First-principles data

TaMo4W in #38 by RPA@r2SCAN -> ΔE_mix vs. Cmmm Ta5W and Cmmm Mo5W -83.87 meV atom⁻¹